{"formula": "amorphous In-Ga-Zn-O (In:Ga:Zn = 2:1:2)", "case": "Zn atom (with a share of the trapped electrons; neighbours O at 1.95, 2.00 and 2.24 Å; nearest metal In at 2.56 Å; 4.37 Å from the defect) at interstitial H (charge -1; as a hydroxyl; nearest metals Zn at 2.4 Å, Zn at 2.5 Å, In at 2.7 Å, In at 2.9 Å and In at 3.0 Å)", "xc": "HSE06 ΔSCF on r2SCAN geometries", "remark": "not checked against measurements; a learned potential made the glass; it may ionize in a larger cell; metals trap two of the electrons, and in HSE06 such forms are almost never as stable as charge +1; includes a lasting rearrangement of the glass; without the cell's charged background, about 0.2 eV higher per unit of positive charge", "Zn 2p core-level binding energy shift relative to the Zn average in the defect-free film [eV]": -0.11}
{"formula": "amorphous InGaZnO4", "case": "Zn atom (neighbours O at 1.89, 2.04, 2.07, 2.11 and 2.37 Å; nearest metal Zn at 2.93 Å; 2.5 Å from the defect) at interstitial H (charge +1; as a hydroxyl; nearest metals In at 2.5 Å, Zn at 2.5 Å, Zn at 2.5 Å, Ga at 2.8 Å and Zn at 3.1 Å)", "xc": "LAK ΔSCF on r2SCAN geometries", "remark": "not checked against measurements; a learned potential made the glass; without the cell's charged background, about 0.2 eV higher per unit of positive charge", "Zn 2p core-level binding energy shift relative to the Zn average in the defect-free film [eV]": 0.24}
{"formula": "amorphous In-Zn-O with In:Zn = 1:1", "case": "Zn atom (neighbours O at 1.95, 1.98 and 2.02 Å; H at 1.62 Å; nearest metal Zn at 2.78 Å; 1.62 Å from the defect) at an O vacancy holding one H (charge -1; as H on metal; the missing O was bonded to 1 In and 2 Zn; nearest metals Zn at 1.7 Å, Zn at 1.9 Å, In at 2.1 Å, Zn at 3.3 Å and Zn at 3.5 Å)", "xc": "r2SCAN ΔSCF", "remark": "not checked against measurements; a learned potential made the glass; it may ionize in a larger cell; metals trap two of the electrons, and in HSE06 such forms are almost never as stable as charge +1; without the cell's charged background, about 0.2 eV higher per unit of positive charge", "Zn 2p core-level binding energy shift relative to the Zn average in the defect-free film [eV]": 0.40}
{"formula": "amorphous In-Zn-O with In:Zn = 1:5", "case": "nearest metal to an H on metal at an O vacancy holding two H (charge +2)", "xc": "LAK ΔSCF on r2SCAN geometries", "remark": "not checked against measurements; a learned potential made the glass; without the cell's charged background, about 0.2 eV higher per unit of positive charge; some sites include a lasting rearrangement of the glass", "Zn 2p core-level shift (CLS) averaged over 5 Zn sites and referenced to the mean Zn binding energy in the defect-free film [eV]": 0.23, "Zn 2p binding energy minus its mean value in the defect-free film (minimum over 5 Zn sites) [eV]": 0.11, "Zn 2p binding energy minus its mean over Zn atoms in the defect-free film, highest of 5 sites where the atom in question is Zn [eV]": 0.36}
{"formula": "amorphous Ga-Zn-O with Ga:Zn = 1:1", "case": "Zn atom (neighbours O at 1.92, 1.95, 2.02 and 2.11 Å; nearest metal Ga at 2.83 Å; 3.29 Å from the defect) at an O vacancy (charge +2; the missing O was bonded to 3 Ga; nearest metals Ga at 1.8 Å, Ga at 1.8 Å, Ga at 2.3 Å, Zn at 3.3 Å and Zn at 3.4 Å)", "xc": "HSE06 ΔSCF on r2SCAN geometries", "remark": "not checked against measurements; a learned potential made the glass; includes a lasting rearrangement of the glass; without the cell's charged background, about 0.2 eV higher per unit of positive charge", "Zn 2p core-level binding energy shift relative to the Zn average in the defect-free film [eV]": 0.51}
{"formula": "amorphous In-Ga-Zn-O (In:Ga:Zn = 1:3:2)", "case": "Zn atom (neighbours O at 1.95, 2.01 and 2.08 Å; H at 1.63 Å; nearest metal Zn at 2.64 Å; 1.63 Å from the defect) at an O vacancy holding one H (charge +1; as H on metal; the missing O was bonded to 1 Ga and 3 Zn; nearest metals Zn at 1.9 Å, Zn at 1.9 Å, Ga at 2.4 Å, Zn at 3.0 Å and Ga at 3.4 Å)", "xc": "LAK ΔSCF on r2SCAN geometries", "remark": "not checked against measurements; a learned potential made the glass; without the cell's charged background, about 0.2 eV higher per unit of positive charge", "Zn 2p core-level binding energy shift relative to the Zn average in the defect-free film [eV]": 0.54}
{"formula": "amorphous Ga-Zn-O with Ga:Zn = 5:1", "case": "Zn atom (neighbours O at 2.01, 2.03, 2.06, 2.15 and 2.38 Å; nearest metal Zn at 2.98 Å), defect-free, quenched sample 6", "xc": "LAK ΔSCF on r2SCAN geometries", "remark": "not checked against measurements; a learned potential made the glass", "Zn 2p core-level binding energy shift relative to the Zn average in the defect-free film [eV]": 0.05}
{"formula": "amorphous Ga-Zn-O with Ga:Zn = 1:5", "case": "Zn atom (with a share of the trapped electrons; neighbours O at 1.94 and 2.19 Å; nearest metal Zn at 2.51 Å; 3.98 Å from the defect) at interstitial H (charge -1; as a hydroxyl; nearest metals Zn at 2.3 Å, Zn at 2.5 Å, Zn at 2.8 Å, Zn at 3.0 Å and Zn at 3.4 Å)", "xc": "r2SCAN ΔSCF", "remark": "not checked against measurements; a learned potential made the glass; metals trap two of the electrons, and in HSE06 such forms are almost never as stable as charge +1; includes a lasting rearrangement of the glass; without the cell's charged background, about 0.2 eV higher per unit of positive charge", "Zn 2p core-level binding energy shift relative to the Zn average in the defect-free film [eV]": 0.26}
{"formula": "amorphous SiO2 on an amorphous InGaZnO4 substrate", "case": "Zn atom (bonded to 4 O at 1.92 to 2.19 Å; 3.3 Å from the defect's centre; 6.2 Å into the amorphous InGaZnO4 from the interface) at an O vacancy with added 2 H (charge +4; 6.0 Å into the amorphous InGaZnO4 from the interface) in a stack", "xc": "PBEsol ΔSCF on HSE06 geometries", "remark": "atoms' shifts narrowly missed their lab check; one small model of the interface; includes a wider rearrangement of the stack; an unsure alignment; the passivant doesn't stay bonded at the defect", "Zn 2p CLS vs. mean BE inside defect-free a-InGaZnO4 [eV]": 0.54, "Zn 2p initial-state shift with respect to the average binding energy in the interior of the amorphous InGaZnO4 without the defect [eV]": 0.71, "Zn 2p final-state shift, referenced to the mean peak position in the interior of the pristine amorphous InGaZnO4 [eV]": -0.17}
{"formula": "amorphous Ga-Zn-O with Ga:Zn = 1:2", "case": "Zn atom (with a share of the trapped electrons; neighbours O at 2.01, 2.04 and 2.08 Å; nearest metal Zn at 2.50 Å; 1.87 Å from the defect) at an O vacancy with one H 3.9 Å away (charge -1; as H on metal; the missing O was bonded to 4 Zn; the metals nearest to the vacant site are Zn at 1.6 Å, Zn at 1.8 Å, Zn at 1.9 Å, Zn at 2.1 Å and Zn at 2.9 Å)", "xc": "HSE06 ΔSCF on r2SCAN geometries", "remark": "not checked against measurements; a learned potential made the glass; it may ionize in a larger cell; metals trap two of the electrons, and in HSE06 such forms are almost never as stable as charge +1; without the cell's charged background, about 0.2 eV higher per unit of positive charge", "Zn 2p core-level binding energy shift relative to the Zn average in the defect-free film [eV]": -0.33}
{"formula": "amorphous In-Ga-Zn-O (In:Ga:Zn = 1:1:2)", "case": "Zn atom (neighbours O at 1.92, 1.97, 2.00 and 2.21 Å; nearest metal Zn at 2.91 Å; 2.33 Å from the defect) at interstitial H (charge +1; as a hydroxyl; nearest metals Zn at 2.3 Å, Zn at 2.4 Å, Ga at 2.8 Å, Zn at 3.1 Å and Ga at 3.2 Å)", "xc": "r2SCAN ΔSCF", "remark": "not checked against measurements; a learned potential made the glass; without the cell's charged background, about 0.2 eV higher per unit of positive charge", "Zn 2p core-level binding energy shift relative to the Zn average in the defect-free film [eV]": 0.54}
{"formula": "amorphous In-Ga-Zn-O (In:Ga:Zn = 2:3:1)", "case": "Zn atom (neighbours O at 1.92, 1.95, 2.15 and 2.44 Å; H at 1.65 Å; nearest metal In at 3.03 Å; 1.65 Å from the defect) at interstitial H (charge -1; as H on metal; nearest metals Zn at 1.6 Å, Ga at 1.7 Å, Ga at 3.2 Å, Ga at 3.5 Å and Zn at 3.6 Å)", "xc": "r2SCAN ΔSCF", "remark": "not checked against measurements; a learned potential made the glass; usually not the lowest form at this charge; without the cell's charged background, about 0.2 eV higher per unit of positive charge", "Zn 2p core-level binding energy shift relative to the Zn average in the defect-free film [eV]": -0.31}
{"formula": "amorphous In-Zn-O with In:Zn = 1:3", "case": "Zn atom (with a share of the trapped electrons; neighbours O at 1.97, 2.09 and 2.12 Å; nearest metal In at 2.55 Å; 4.7 Å from the defect) at interstitial H (charge -1; as a hydroxyl; nearest metals In at 2.6 Å, Zn at 2.7 Å, In at 2.7 Å, Zn at 2.9 Å and Zn at 2.9 Å)", "xc": "r2SCAN ΔSCF", "remark": "not checked against measurements; a learned potential made the glass; it may ionize in a larger cell; metals trap two of the electrons, and in HSE06 such forms are almost never as stable as charge +1; includes a lasting rearrangement of the glass; without the cell's charged background, about 0.2 eV higher per unit of positive charge", "Zn 2p core-level binding energy shift relative to the Zn average in the defect-free film [eV]": 0.30}
{"formula": "amorphous In-Ga-Zn-O (In:Ga:Zn = 5:1:6)", "case": "Zn atom (neighbours O at 1.89, 1.94, 2.02 and 2.08 Å; nearest metal In at 2.90 Å), defect-free, quenched sample 6", "xc": "HSE06 ΔSCF on r2SCAN geometries", "remark": "not checked against measurements; a learned potential made the glass", "Zn 2p core-level binding energy shift relative to the Zn average in the defect-free film [eV]": 0.16}
{"formula": "amorphous In-Ga-Zn-O (In:Ga:Zn = 3:1:1)", "case": "nearest metal to an H on metal at interstitial H (charge -1)", "xc": "HSE06 ΔSCF on r2SCAN geometries", "remark": "not checked against measurements; a learned potential made the glass; without the cell's charged background, about 0.2 eV higher per unit of positive charge; some sites include a lasting rearrangement of the glass; most sites probably have a lower form", "Zn 2p core-level shift (CLS) averaged over 11 Zn sites and referenced to the mean Zn binding energy in the defect-free film [eV]": 0.08, "Zn 2p binding energy minus its mean value in the defect-free film (minimum over 11 Zn sites) [eV]": -0.21, "Zn 2p binding energy minus its mean over Zn atoms in the defect-free film, highest of 11 sites where the atom in question is Zn [eV]": 0.36, "Zn 2p core-level shift (CLS) from the mean Zn 2p binding energy of the defect-free film, averaged over the 7 sites with 3 O and 1 H nearest neighbours [eV]": 0.02, "Zn 2p core-level shift (CLS) from the mean Zn 2p binding energy of the defect-free film, averaged over the 4 sites with 4 O and 1 H nearest neighbours [eV]": 0.19}
{"formula": "amorphous In-Ga-Zn-O (In:Ga:Zn = 1:1:4)", "case": "random atom, defect-free", "xc": "r2SCAN ΔSCF", "remark": "not checked against measurements; a learned potential made the glass", "Zn 2p core-level binding energy shift relative to the Zn average in the defect-free film (minimum over 12 sites) [eV]": -0.55, "Zn 2p core-level binding energy shift relative to the Zn average in the defect-free film (maximum over 12 sites) [eV]": 0.43, "Zn 2p binding energy shift scatter (1σ, 12 sites) [eV]": 0.25, "Zn 2p XPS binding-energy shift from the element's average in the defect-free film (mean over the 9 sites 4-fold coordinated by O) [eV]": 0.01, "Zn 2p XPS binding-energy shift from the element's average in the defect-free film (mean over the 3 sites 5-fold coordinated by O) [eV]": -0.02}
{"formula": "amorphous In-Ga-Zn-O (In:Ga:Zn = 1:3:6)", "case": "Zn atom (neighbours O at 1.88, 1.90, 1.92 and 2.21 Å; nearest metal Zn at 2.94 Å; 2.33 Å from the defect) at interstitial H (charge +1; as a hydroxyl; nearest metals Zn at 2.3 Å, Ga at 2.5 Å, Ga at 2.6 Å, Zn at 2.7 Å and Ga at 3.1 Å)", "xc": "r2SCAN ΔSCF", "remark": "not checked against measurements; a learned potential made the glass; without the cell's charged background, about 0.2 eV higher per unit of positive charge", "Zn 2p core-level binding energy shift relative to the Zn average in the defect-free film [eV]": 0.19}
{"formula": "amorphous In-Zn-O with In:Zn = 1:2", "case": "Zn atom (neighbours O at 1.95, 1.99 and 2.07 Å; H at 1.62 Å; nearest metal Zn at 2.95 Å; 1.62 Å from the defect) at an O vacancy holding two H (charge 0; as two H on metals; the missing O was bonded to 2 In and 2 Zn; nearest metals Zn at 1.9 Å, In at 2.4 Å, Zn at 2.6 Å, In at 2.8 Å and Zn at 3.0 Å)", "xc": "LAK ΔSCF on r2SCAN geometries", "remark": "not checked against measurements; a learned potential made the glass", "Zn 2p core-level binding energy shift relative to the Zn average in the defect-free film [eV]": 0.15}
{"formula": "amorphous Ga-Zn oxide (Ga:Zn = 2:1)", "case": "Zn atom (with a share of the trapped electrons; neighbours O at 1.99, 2.06 and 2.12 Å; nearest metal Zn at 2.38 Å; 4.31 Å from the defect) at interstitial H (charge -1; as a hydroxyl; nearest metals Ga at 2.4 Å, Zn at 2.6 Å, Zn at 2.7 Å, Zn at 3.1 Å and Ga at 3.2 Å)", "xc": "r2SCAN ΔSCF", "remark": "not checked against measurements; a learned potential made the glass; metals trap two of the electrons; without the cell's charged background, about 0.2 eV higher per unit of positive charge", "Zn 2p core-level binding energy shift relative to the Zn average in the defect-free film [eV]": -0.39}
{"formula": "amorphous In-Zn oxide (In:Zn = 2:1)", "case": "Zn atom (neighbours O at 1.94, 1.95 and 1.99 Å; H at 1.80 Å; nearest metal Zn at 2.92 Å; 1.8 Å from the defect) at an O vacancy holding one H (charge -1; as H on metal; the missing O was bonded to 2 In and 2 Zn; nearest metals Zn at 1.8 Å, In at 1.8 Å, Zn at 2.3 Å, In at 2.3 Å and Zn at 3.3 Å)", "xc": "r2SCAN ΔSCF", "remark": "not checked against measurements; a learned potential made the glass; the structure isn't a minimum in HSE06; it may ionize in a larger cell; metals trap two of the electrons, and in HSE06 such forms are almost never as stable as charge +1; without the cell's charged background, about 0.2 eV higher per unit of positive charge", "Zn 2p core-level binding energy shift relative to the Zn average in the defect-free film [eV]": 0.12}
{"formula": "amorphous In-Ga-Zn oxide (In:Ga:Zn = 5:1:3)", "case": "nearest metal to an H on metal at interstitial H (charge -1)", "xc": "r2SCAN ΔSCF", "remark": "not checked against measurements; a learned potential made the glass; without the cell's charged background, about 0.2 eV higher per unit of positive charge; some sites include a lasting rearrangement of the glass; most sites probably have a lower form", "Zn 2p binding energy minus its mean value in the defect-free film (minimum over 11 Zn sites) [eV]": -0.30, "Zn 2p binding energy minus its mean over Zn atoms in the defect-free film, highest of 11 sites where the atom in question is Zn [eV]": 0.18, "Zn 2p core-level shift (CLS) from the mean Zn 2p binding energy of the defect-free film, averaged over the 4 sites with 3 O and 1 H nearest neighbours [eV]": -0.02, "Zn 2p core-level shift (CLS) from the mean Zn 2p binding energy of the defect-free film, averaged over the 7 sites with 4 O and 1 H nearest neighbours [eV]": -0.05}
{"formula": "zinc-blende ZnS", "case": "hydrogen-vacancy pair (H_{i}–V_{S}), charge -1, atom: Zn with 3 S at 2.43 to 2.69 Å and 1 Zn at 2.44 Å, 1.9 Å from the defect", "xc": "HSE06 ΔSCF on r2SCAN geometries", "remark": "such values missed their lab check, which had only other elements", "Zn 2p core-level binding energy shift from the defect-free crystal [eV]": -1.01}
{"formula": "zinc-blende GaP", "case": "zinc-silicon pair (Zn_{Ga}–Si_{Ga}), charge 0, atom: Zn with 4 P at 2.34 to 2.39 Å, part of the defect", "xc": "r2SCAN ΔSCF", "remark": "such values missed their lab check, which had only other elements; one k-point can split like atoms by about 0.3 eV", "Zn 2p core-level binding energy shift relative to substitutional Zn on the Ga site in charge state -1 [eV]": 0.35, "initial-state Zn 2p binding-energy shift with respect to the Zn_Ga defect with charge -1 [eV]": 0.34, "Zn 2p XPS shift due to final-state effects (referenced to zinc substituting for gallium in the -1 charge state) [eV]": 0.01}
{"formula": "zinc-blende GaAs", "sg": "F-43m", "case": "Zn on Ga's site next to a vacancy of As, charge 0, atom: Zn with 3 As at 2.38 Å, part of the defect", "xc": "PBEsol ΔSCF on r2SCAN geometries", "remark": "such values missed their lab check, which had only other elements; one k-point can split like atoms by about 0.3 eV", "Zn 2p core-level binding energy shift relative to substitutional Zn on the Ga site in charge state -1 [eV]": 0.68}
{"formula": "amorphous Al2O3 on amorphous InGaZn4O7", "case": "Zn atom (bonded to 3 O at 1.86 to 1.91 Å; 3.0 Å from the defect's centre; 1.6 Å into the amorphous InGaZn4O7 from the interface) at an O vacancy with added S (charge +6; 0.9 Å into the amorphous Al2O3 from the interface) in a stack", "xc": "HSE06 ΔSCF", "remark": "atoms' shifts narrowly missed their lab check; one small model of the interface; includes a wider rearrangement of the stack; an unsure alignment; atoms move off their sites; the passivant doesn't stay bonded at the defect", "defect-induced shift in the Zn 2p binding energy of the same atom [eV]": 1.48}